crystal & system & theory & remark & result \\
\hline
adsorbed cyclo[CH2CH2CH2CH2CHCH] on the Si-terminated Mo3Si(110) surface & - & RPBE//rev-vdW-DF2 & the same calculation in rev-vdW-DF2 missed its lab check & adsorption energy (negative if bound) 0.29 eV; formation energy (against CH4(g) and H2(g)) 6.31 eV \\
HBr adsorbed on fluorinated rutile SnO2(110), with 4.7 terminal F and 4.7 bridging F per nm² & coverage 0.78 per nm², intact & RPBE-D3//r2SCAN+rVV10 & not checked against measurements; depends on the slab's thickness & adsorption energy (negative if bound) -0.30 eV \\
Si2Cl6 adsorbate on the (101) surface of α-cristobalite SiO2 bearing 2.4 Me3SiO– and 2.4 OH groups per nm² & 0.61 intact molecules per nm² & RPBE-D3//r2SCAN+rVV10 & not checked against measurements; distant slab atoms move, so it may depend on the cell's size; one of several forms of this termination & adsorption energy (negative if bound) -0.48 eV \\
SF6 on an initially clean (10-10) surface of GaN & 1.01 intact molecules per nm² & rev-vdW-DF2//r2SCAN+rVV10 & not checked against measurements; at best metastable, as a reacted form is lower in r2SCAN+rVV10 & adsorption energy (negative if bound) -0.22 eV \\